Formula & Symmetry & Case & Theory & Remark & Result \\
\hline
a free-standing (001) film of 6 cation layers cut from brookite (Pbca) TiO2 & - & indexed on a 9.2 × 5.4 × 5.1 Å cell, in-plane lattice relaxed, with areas as cut, bare & one-shot HSE06 on r²SCAN+rVV10 orbitals and geometries & not checked against measurements; the k-mesh can miss a band edge & mean ionization potential (IP) of the top and bottom surfaces 8.24 eV \\
SiMe3Cl adsorbed on dried amorphous SiO2, with strained, exposed Si and 1.4 free OH per nm² & - & adsorbed without dissociation, 0.69/nm² & r²SCAN+rVV10 & one small patch, and a learned potential made the glass; the surface is metastable, as it has a lower form & d_min(H···Cl) for O-H···Cl hydrogen bonds donated by the surface 2.21 Å; largest change in Si-Cl bond length on adsorption 0.036 Å \\
gas-phase dissociative electron attachment e⁻ + CuCp(C2H4) → CuCp⁻ + C2H4 & - & - & r²SCAN-D4//ωB97X-D3(BJ) & not checked against measurements; a structure keeps a stray imaginary mode & thermochemical onset at 0 K 1.17 eV \\
diffusion of B toward the bulk at the Al/Ni-terminated NiAl(110) surface & - & boron coverage 1.4 nm⁻², from the most favorable site on the surface to the most favorable one at most 2.15 Å beneath it & rev-vdW-DF2 + harmonic transition-state theory & not checked against measurements & decimal logarithm of the rate constant k in reciprocal seconds at 200 °C 4.6; decimal logarithm of the rate constant k in reciprocal seconds at 300 °C 6.1; decimal logarithm of the rate constant k in reciprocal seconds at 400 °C 7.1 \\
sinoite (Si₂N₂O) & - & vacancy on the Si sublattice neighboring F replacing O, most favourable atomic arrangement for each defect charge & HSE06 & not checked against measurements & ε(−1/−2) − E_v 2.76 eV; pressure coefficient of the (-1/-2) transition level relative to the valence band maximum 23 meV/GPa; pressure coefficient of E_C − ε(-1/-2) 35 meV/GPa \\
dissociative attachment process e + S₂F₂ → F⁻ + SSF in the gas phase & - & parent molecule: disulfur difluoride & PBE0-D3(BJ)//ωB97X-D3(BJ) & not checked against measurements & thermochemical onset at 0 K -0.13 eV \\
gaseous tetrakis(dimethylamido)zirconium (Zr(NMe2)4) & - & N atom (bonded to 2 C and Zr; one of 4 alike), single molecule in vacuum & r²SCAN ΔSCF on r²SCAN+rVV10 geometries & its lab check passed, but lacked some of these elements & N 1s binding energy (referenced to the vacuum level, calibrated to one measured line) 402.84 eV; N 1s XPS peak shift in binding energy, referenced to N with 3 bonded H neighbours in NH₃ vapour -2.68 eV; N 1s binding-energy shift excluding final-state relaxation, relative to N coordinated to 3 H in gaseous NH₃ -0.39 eV; final-state contribution to the N 1s core-level shift relative to N bonded to 3 H in gas-phase NH₃ -2.29 eV \\
gas-phase reaction TeMeBr → TeMe + Br & - & - & PBE0-D3(BJ) & - & Te-Br bond length to the leaving ligand in the reactant 2.489 Å; Σ(Wiberg-Mayer bond orders) to the leaving ligand 0.93; relaxed force constant of the breaking bond 200 N/m; sum of Bader atomic charges over the leaving ligand in the reactant -0.38 e; unrelaxed electronic dissociation energy 257 kJ mol⁻¹ \\
the second transition state in the aqueous cleavage of the Zn-O bond of Zn(OH)(H2O)2-OIn(OH)2(H2O) (a cluster model of an oxide of In, Ga, Zn or Sn, such as IGZO or ITO) by oxalic acid & - & 3 further explicit waters, etchant at 1 mol/L, a path on which the metal first binds the new group; at this point: Zn-O forms & ωB97M-V/SMD//B3LYP-D4 & the vibrations don't confirm a saddle & Wiberg bond index (WBI) for the Zn-O bond to the departing group 0.18; charge of the central Zn in Knizia's intrinsic atomic orbital scheme 1.57 e; IAO charge on the leaving O -1.01 e \\
the (301)[010] symmetric tilt grain boundary in C11b MoSi2 & - & - & RPBE & not checked against measurements & grain boundary energy per unit area 1.630 J/m2 \\
pair of neutral Mg and Kr atoms in vacuum & - & lowest electronic state found, relative to the separated-atom limit & scalar-relativistic PBE0 & not checked against measurements & pair potential V(r) at r = 1.1 Å 62.39 eV; pair potential V(r) at r = 1.2 Å 44.56 eV; pair potential V(r) at r = 1.3 Å 31.70 eV; pair potential V(r) at r = 1.4 Å 22.43 eV; pair potential V(r) at r = 1.5 Å 15.86 eV; pair potential V(r) at r = 1.6 Å 11.24 eV \\
amorphous In-Zn oxide (In:Zn = 1:3) & - & O atom (neighbours Zn at 1.95 Å (which has 4 O), Zn at 1.97 Å (4 O), In at 2.17 Å (6 O), In at 2.19 Å (5 O); 2.5 Å from the defect) at interstitial H (charge -1; as H on metal; nearest metals Zn at 1.8 Å, Zn at 1.9 Å, In at 2.1 Å, Zn at 2.9 Å and Zn at 3.0 Å) & r2SCAN & not checked against measurements; a learned potential made the glass; usually not the lowest form at this charge; without the cell's charged background, about 0.2 eV higher per unit of positive charge; with the core hole its sign may differ & initial-state chemical shift of the O 1s binding energy from its mean in the defect-free film -0.41 eV; O 1s binding energy shift without final-state effects, relative to the same atom in the absence of the defect -0.49 eV \\
gaseous GeMe2(CF3) & - & name: dimethyl(trifluoromethyl)germanium & binary-encounter-Bethe (BEB) theory on Hartree-Fock orbitals with an ωB97M-V threshold & not checked against measurements & total ionisation cross section σ_ion for 10 eV electrons 0.241 Å²; total ionisation cross section σ_ion for 12 eV electrons 0.511 Å²; total ionisation cross section σ_ion for 15 eV electrons 1.26 Å²; total ionisation cross section σ_ion for 20 eV electrons 3.41 Å²; total ionisation cross section σ_ion for 30 eV electrons 7.48 Å²; total ionisation cross section σ_ion for 50 eV electrons 11.4 Å² \\
diamond cubic Si & No. 227 & Y interstitial defect, overall spin moment 1 μB when the defect charge is +2, 2 μB when it is +1 & r2SCAN & the spin is unsure; such energies were too low in their lab check & E_em for electron capture at q = +2 (vertical, if radiative) 0.40 eV; vertical photoionisation energy for electron release from charge state +1 0.51 eV; vertical luminescence energy for valence-band hole capture, initial defect charge +1 0.27 eV; vertical photoionisation energy for hole release from charge state +2 0.37 eV \\
gaseous SnO2 & - & name: tin dioxide & ωB97M-V//ωB97X-D3(BJ) & not checked against measurements & VIE 11.04 eV; adiabatic ionization energy 10.79 eV; vertical EA 1.29 eV; EA_ad 2.36 eV \\
W3 on S-deficient monolayer MoS₂ (freestanding, one S vacancy per 16 top S sites) & - & lowest-energy structure found, unreacted with the surface & PBEsol & the same calculation in r2SCAN+rVV10 missed its lab check; rests on an intact structure that is metastable against reacting with the surface; the flat form isn't level & energy per atom relative to the bulk metal 3.15 eV; E_bind per atom, free-atom reference (positive = stable) 6.00 eV \\
tetragonal W₂N & No. 141 & randomly distributed substitutional Al on W sites, W-site fraction 18%, overall site fraction 12.0/100 & r²SCAN on PBEsol geometries & - & density of states at the Fermi level 0.38 states/(eV atom) \\
polar o-phase (Pca21) HfO₂ (011) film with 8 layers of metal ions and vacuum on both sides & - & polar direction [001], N substituting for lattice O (positive face) and adsorbed H⁺ (negative face), each at 1 per 37 Å² cell & r²SCAN+rVV10 & not checked against measurements & relative polar displacement (film center/bulk, along P_bulk) 103 %; magnitude of the in-plane cation off-centering relative to the anions at the slab center 0.209 Å; out-of-plane cation displacement relative to the anions at the slab centre (towards the positive face) 0.209 Å \\
F on O's site in amorphous In-Zn oxide (In:Zn = 1:2) & - & Fermi level at the conduction band minimum, against ½F2 and ½O2 & HSE06 & a learned potential made the glass; not checked against measurements; some sites trap no further electrons & σ(E_f) over sites, q = +1 0.29 eV \\
process Si₂Br₆(g) + e⁻ → SiBr₃SiBr₂(g) + Br⁺(g) + 2e⁻ & - & parent molecule: hexabromodisilane & PBE0-D3(BJ)//ωB97X-D3(BJ) & not checked against measurements & thermochemical onset at 0 K 15.46 eV \\
TiC/GaN/TiC stack in short circuit ((0001)-oriented wurtzite film, Ti-terminated (111) electrodes) & - & film: 8 cation layers, single domain, electrodes: cubic (B1) TiC strained to film, interfaces: abrupt & r²SCAN+rVV10 & not checked against measurements; a band edge is near the Fermi level in r2SCAN+rVV10, so carriers may spill into the film & out-of-plane E-field in the film (negative if depolarizing) 5.2 MV/cm \\
the gas-phase dissociation GeH3(OtBu) → GeH3 + OtBu & - & - & B2GP-PLYP-D3(BJ)//ωB97X-D3(BJ) & not checked against measurements & dissociation energy at 0 K 3.83 eV \\
an isolated pair of neutral Ar and Rh atoms & - & lowest electronic state found & scalar-relativistic r²SCAN & - & HOMO level at 1.2 Å separation -5.31 eV; HOMO level at 1.3 Å separation -5.16 eV; HOMO level at 1.4 Å separation -5.07 eV; HOMO level at 1.5 Å separation -4.99 eV; HOMO level at 1.6 Å separation -4.82 eV; HOMO level at 1.8 Å separation -4.51 eV \\
the aqueous cleavage of the Ge-S bond of Ge(OH)3-SGeH3 (a cluster model of sulfur-passivated germanium) by water & - & 3 further explicit waters, in pure water, associative path & ωB97M-V/SMD//B3LYP-D4 & this method missed its lab check & electronic energy of the entrance-channel complex relative to the separated-reactant asymptote -41.2 kJ mol⁻¹; electronic energy of TS1 (Ge–O bond formation and 2 H transfers) relative to the separated reactants 18.1 kJ mol⁻¹; electronic energy of the adduct intermediate relative to the separated reactants 8.7 kJ mol⁻¹; electronic energy of the second saddle point (Ge-S breaking) relative to the separated-reactant asymptote 26.1 kJ mol⁻¹; electronic energy ΔE of the product complex referenced to the free reactants -12.7 kJ mol⁻¹ \\